Calculated properties

Sr3CoNbO7 [Cm]
functional: r²SCAN+U shifted to the HSE06 gap
refractive index at 589 nm (perpendicular to the bc plane): 2.20
refractive index at 589 nm (along b): 2.28
refractive index at 589 nm (along c): 2.34

In4 S3 [Pnnm]
functional: r²SCAN+rVV10 shifted to the HSE06 gap
refractive index at 589 nm (along a): 3.95
refractive index at 589 nm (along b): 4.11
refractive index at 589 nm (along c): 3.45

Br1 Mg1 O2 Sb1 [P2$_1$/m]
functional: r²SCAN+rVV10 shifted to the HSE06 gap
refractive index at 589 nm (at 29° from a): 2.09
refractive index at 589 nm (along b): 2.17
refractive index at 589 nm (at 20° from c): 2.26

Ir1 Mg2 Na3 O6 [C2/m]
functional: r²SCAN shifted to the HSE06 gap
refractive index at 589 nm (along b): 0.10
refractive index at 589 nm (along a): 0.24
refractive index at 589 nm (perpendicular to the ab plane): 2.72